compound; space group; case; observed; functional; remark; result
trigonal Si3CGe2; P3m1; neutral antisite carbon on the silicon sublattice (next to 4 Ge), 24-atom host supercell; -; RPBE; -; D(E) averaged from about 0.4 eV below to about 0.4 eV above E_F 0.124 states/eV per atom
Pb2SeTe; R-3m; (11-20) surface, 4.5 Å film; -; LDA; -; ionization potential 4.94 eV
monoclinic NiCoSi2; P2_1; -; -; r2SCAN+rVV10; doubtful: it includes the strain energy of another functional's geometry; ΔE_f -0.47 eV per atom
cubic Na6S2O8FCl; Fm-3m; -; -; HSE03; -; "calculated largest energy gap near the Fermi level 6.357 eV; calculated E_LUMO − E_HOMO 6.357 eV"
rhombohedral ordered Ta0.5Nb0.5C(11-20) surface; R-3m; slab thickness = 6.3 Å; -; WC; -; E_vac − E_F 3.99 eV
cubic ordered Cs0.5K0.5; Pm-3m; -; -; WC; doubtful: the pseudopotential, basis or grid may have caused an error; volume 72.6 Å³/atom
cubic Cr4InAgSe8; F-43m; neutral selenium vacancy defect (next to 3 Cr and 1 In), 28-atom host supercell; -; PBEsol; doubtful; "D(E) averaged from about 0.4 eV below to about 0.4 eV above E_F 0.170 states/eV per atom; degree of spin polarisation around E_F 74.94 %"
trigonal CrTi2N3; P-3m1; molybdenum atom occupying a titanium lattice site, on 1 of 8 sublattice sites; -; PET-OMat-S (machine-learned potential); -; substitutional energy 2.92 eV
rhombohedral AlCrLa2O6; R-3; neutral antisite lanthanum on the aluminum sublattice, relative to the pure elements, supercell of 40 atoms; -; PBE; -; ΔE_f 4.07 eV
monoclinic GeSi2N4; Pm; gallium atom occupying a germanium lattice site (site 2 of 2), on 1 of 4 sublattice sites; -; PBE; doubtful: the moment doesn't fit the electron count, so bands are partly filled on this k-mesh; "M_tot per cell 0.750 Bohr magnetons; largest single-site spin moment (m_max) 0.138 Bohr magnetons"
tetragonal SrTiO3; I4/mcm; (100) surface, 11.0 Å film; -; PBEsol; -; γ_surf 1.07 J m⁻²
YScAl2N4; Cmmm; -; -; SevenNet-l3i5 (machine-learned potential); doubtful: the cell and its end members may not have kept one structure; ΔH_mix relative to YSc3N4 (Cmmm) and YAl3N4 (Cmmm) 159.8 meV/atom
hexagonal ordered In0.5Ga0.5Te; P6_3mc; atomically thin sheet, N = 2 layers; -; HSE03; doubtful; electron affinity 3.91 eV
monoclinic Al2Ga2GeO8(001) surface; C2/m; slab thickness = 15.2 Å; -; PBEsol; -; γ_surf 1.55 J m⁻²
rhombohedral ordered K2Se0.5Te0.5(11-20) surface; R-3m; slab thickness = 5.6 Å; -; PBEsol; -; "mean nearest-neighbour distance 3.213 Å; slab thickness between the outermost nuclei 2.991 Å; shortest nearest-neighbor distance 3.176 Å"
orthorhombic CuNi2Co2; Immm; -; -; PBEsol; -; "D(E) averaged from about 0.2 eV below to about 0.2 eV above E_F 1.179 states/eV per atom; degree of spin polarisation around E_F -71.82 %; largest single-site spin moment (m_max) 1.616 Bohr magnetons"
trigonal Al2Ta3TiC2; P3m1; neutral antisite aluminum on the tantalum sublattice (site 1 of 3), relative to the pure elements, supercell of 32 atoms; -; PBEsol; doubtful; ΔE_f 1.94 eV
Bi3SbSe3Te3; Pm; sheet, 1 layer; -; PBE0@PBE; -; calculated minimum vertical band gap 2.400 eV
Cu4OS; P-43m; (110) surface, 9.6 Å film; -; PBEsol; -; "mean nearest-neighbour distance 1.962 Å; slab thickness between the outermost nuclei 6.365 Å; shortest nearest-neighbor distance 1.873 Å"
Rb2ClBr; P4/mmm; -; -; PBE; -; "lattice parameter along the a axis 4.856 Å; lattice constant c 6.868 Å; mass density 2.935 g/cm³; mean nearest-neighbour distance 3.434 Å; average bond length from Rb to its 6 closest atoms 3.434 Å"
Mg3Br4Cl2; -; sheet; -; HSE06; -; calculated band gap 6.47 eV
akimotoite (magnesium metasilicate); R-3; (10-11) surface plane, slab thickness = 15.6 Å; bulk MgSiO3 (enstatite, Pbca): band gap = 8.8 eV (300 K, normal-incidence specular reflectance); PBE; -; calculated minimum vertical band gap 3.519 eV
InGaNAs; P3m1; (11-20) surface, 3.8 Å film; -; PBEsol; -; "mean nearest-neighbour distance 2.030 Å; slab thickness between the outermost nuclei 2.967 Å; shortest nearest-neighbor distance 1.834 Å"
hexagonal Nb2TaP3; P-6m2; neutral phosphorus vacancy defect (next to 3 Nb and 3 Ta), relative to the pure elements, supercell of 24 atoms; -; LAK; doubtful: it includes the strain energy of another functional's geometry; ΔE_f 4.03 eV
monoclinic ordered Si2.5Ge0.5C2; Cm; neutral carbon vacancy defect (site 4 of 4), 30-atom host supercell; -; r2SCAN; -; D(E) averaged from about 0.4 eV below to about 0.4 eV above E_F 0.042 states/eV per atom
Co3Pd; Imm2; -; -; PBEsol; -; volume 11.6 Å³/atom
Nb2PdS6; -; neutral niobium vacancy defect in a sheet, 27-atom host supercell; -; r2SCAN; doubtful; E_vac − E_F 5.28 eV
ordered In0.5Ga0.5S0.5Se0.5; -; atomically thin sheet; -; LDA; doubtful; ionization potential 5.77 eV
monoclinic ordered Ta0.5Nb0.5P2(010) surface; Cm; slab thickness = 4.9 Å; -; PBE; -; E_vac − E_F 4.47 eV
orthorhombic ordered Zr0.5Ti0.5N(100) surface; Pmmn; slab thickness = 6.2 Å; -; PBE; -; E_vac − E_F 3.48 eV
Cu2ZnPbS4; I-4; -; -; PBE; -; volume 21.3 Å³/atom
L12 PdFe3(111) surface; -; slab thickness = 6.4 Å; -; r2SCAN+rVV10; -; "D(E) averaged from about 0.2 eV below to about 0.2 eV above E_F 1.049 states/eV per atom; degree of spin polarisation around E_F -84.31 %; largest single-site spin moment (m_max) 3.069 Bohr magnetons"